{"formula": "amorphous WO3 with 4.1 OH per nm² (a model of tungsten's native oxide), carrying the product of O-H* + Ru(dmbd)(CO)3 → O-Ru(CO)3(dmbd·H)*", "case": "reaction Ru(CO)3(dmbd·H)* + H2 → Ru(CO)2(dmbd·H)(H2)* + CO, 1.46 nm² cell, gas at 10 Pa", "xc": "transition-state theory on optB88-vdW//r2SCAN+rVV10", "remark": "not checked against measurements; one patch of a glass that a learned potential made; with estimated vibrations", "Arrhenius activation energy of desorption of the gaseous product (250 °C) [eV]": 0.24, "log10 of the rate constant of desorption of the gaseous product in s⁻¹ (250 °C)": 11.0}
{"formula": "pristine (100) surface of TiN", "case": "tricarbonyl(trimethylenemethane)ruthenium adsorbed on a full inhibitor layer of phenol (bound by phenol → C6H5O* + ½ H2; 5.6 per nm²), less one molecule per cell,, 1.78 nm² cell", "xc": "optB88-vdW//r2SCAN+rVV10", "remark": "not checked against measurements", "molecular adsorption energy (negative if bound) [eV]": -0.91}
{"formula": "amorphous SiO2 with 4.1 OH/nm²", "case": "reaction O-H* + Ir(MeCp)(chd) → O-Ir(MeCp)(chd·H)* (Ir(MeCp)(chd) = (1,3-cyclohexadiene)(methylcyclopentadienyl)iridium) at a full inhibitor layer of (dimethylamino)trimethylsilane (bound by SiMe3(NMe2) + H* → SiC3H9* + C2H7N; 2.8 per nm²), less one molecule per cell,, 1.45 nm² cell", "xc": "r2SCAN+rVV10", "remark": "one patch of a glass that a learned potential made; the slab has a lower form", "reacting H-C distance at the transition state [Å]": 1.48, "reacting Ir-O distance at the transition state [Å]": 3.69, "reacting O-H distance at the transition state (shortest of 3) [Å]": 0.99, "reacting O-H distance at the transition state (longest of 3) [Å]": 1.72, "reacting Ir-C distance at the transition state [Å]": 2.27}
{"formula": "bare Cu(111)", "case": "reaction Rh(acac)3 → Rh(acac)2* + acac* (Rh(acac)3 = tris(acetylacetonato)rhodium), 1.48 nm² cell", "xc": "rev-vdW-DF2//r2SCAN+rVV10", "remark": "not checked against measurements", "reaction energy (from the separated reactants to the adsorbed products, with the surface annealed) [eV]": -1.57}
{"formula": "disordered RuO2 layer on Ru(0001), with 3.8 OH per nm² (a model of ruthenium's native oxide)", "case": "reaction AlMe2(OiPr) → AlMe(OiPr)* + Me* (AlMe2(OiPr) = isopropoxodimethylaluminium), 1.57 nm² cell", "xc": "r2SCAN+rVV10", "remark": "this method missed its lab check on barriers; a higher saddle may lie on the way; a lower, reacted state exists; a structure isn't fully relaxed; one patch of a glass that a learned potential made; the adsorbed molecule has a nearly broken bond; the reference surface relaxed to a lower form", "activation barrier (from the adsorbed state) [eV]": 0.13}
{"formula": "amorphous HfO2 with 6.7 OH/nm²", "case": "bis(ethylcyclopentadienyl)ruthenium adsorbed on a full inhibitor layer of bis(dimethylamino)dimethylsilane (bound by SiMe2(NMe2)2 + H* → SiC4H12N* + C2H7N; 1.7 per nm²), less one molecule per cell,, 1.19 nm² cell", "xc": "r2SCAN+rVV10", "remark": "one patch of a glass that a learned potential made", "shortest distance from the molecule's C to the surface's H [Å]": 2.19, "height of the precursor's Ru above the undisturbed layer's top heavy atom [Å]": -0.8}
{"formula": "bare molybdenum(110)", "case": "Mo(CO)6 adsorbed on a full inhibitor layer of (dimethylamino)dimethyl(octyl)silane (bound by SiMe2(nOct)(NMe2) → SiC12H28N* + ½ H2; 2.6 per nm²), 1.54 nm² cell", "xc": "transition-state theory on r2SCAN+rVV10", "remark": "not checked against measurements; with estimated vibrations", "Arrhenius activation energy of molecular desorption (250 °C) [eV]": 0.43, "log10 of the rate constant of molecular desorption in s⁻¹ (150 °C)": 11.2, "log10 of the rate constant of molecular desorption in s⁻¹ (350 °C)": 12.9}
{"formula": "amorphous Al2O3 with 7.2 OH/nm²", "case": "reaction O-H* + MoF6 → O-MoF5* + HF at a full inhibitor layer of butylphosphonic acid (bound by BuPO3H2 + OH* → PC4H10O3* + H2O; 5.4 per nm²), 1.11 nm² cell, gas at 10 Pa", "xc": "transition-state theory on HSE06-D3(BJ)//r2SCAN+rVV10", "remark": "not checked against measurements; from a constrained structure, not a true saddle; one patch of a glass that a learned potential made; the final products' energy is unknown; the reference layer relaxed to a lower form; the slab has a lower form; with estimated vibrations", "log10 of the net rate per site in s⁻¹, ignoring competing reactions (250 °C)": -50.0, "log10 of the net rate per site in s⁻¹, ignoring competing reactions (400 °C)": -39.0, "log10 of the net rate per site in s⁻¹, ignoring competing reactions (550 °C)": -32.0}